Crystal  Symmetry  Theory  Result
LaPt2Si  Cmcm, no. 63  DFT (r2SCAN)  hyperbolic bandwidth 0.00 eV; average interband ε₂ between 800 and 2500 nm 26
Cl6CuNaZr  P-31c, no. 163  DFT (r2SCAN)  non-SOC r2SCAN band gap 1.29 eV
Li2TlInF6  R-3  hybrid DFT (HSE06)  calculated minimum vertical gap between the valence and conduction bands 6.11 eV; calculated E_g^SOC 5.62 eV; calculated direct band gap with SOC 5.97 eV
Cl6KNpTl  P-31c, no. 163  r²SCAN+U  energy above the convex hull 21 meV atom⁻¹; density ρ 3.65 g/cm3
CuAuSn  I4/mmm  DFT (r2SCAN)  hyperbolic bandwidth 0.00 eV; average interband ε₂ between 800 and 2500 nm 52
Cs3Na2Br5  Immm  r²SCAN+rVV10  formation energy -1.9 eV per atom
Al2Bi2Cs2O7  P-3m1, no. 164  DFT (r2SCAN)  m_h* (ab plane) 1.7 m0
CLa2O5  Cmcm, no. 63  DFT (r2SCAN)  mean Bader charge on lanthanum atoms 2.18 e; mean Bader charge on carbon atoms 2.36 e; mean Bader charge on oxygen atoms -1.35 e
O6ScSr2U  P2_1/c, no. 14  r²SCAN+U  width of the fully spin-polarized energy window below the VBM 1.29 eV; energy of the other spin channel's band edge above the conduction band minimum 0.18 eV
Ba2RhIrN2  Pmmm  DFT (r2SCAN)  wavelength at the reflectance minimum 470 nm; dip reflectance 33 %
Cs2F6KNp  R-3m, no. 166  r²SCAN shifted to the HSE06 gap  calculated absorption onset relative to the band gap 1.53 eV; direct absorption edge (α = 10 μm⁻¹) 4.59 eV; direct absorption coefficient at 589 nm 0.00 per μm; maximum theoretical PV efficiency for a 0.5-micrometer-thick absorber (direct absorption only) 1.6 %
BiPd8Si2  C2/m, no. 12  DFT (r2SCAN)  shear elastic modulus 42.9 GPa; modulus of elasticity in tension 117 GPa; Poisson's ratio 0.37; density ρ 10.7 g/cm3; bulk modulus (K) 145 GPa; universal elastic anisotropy index 1.3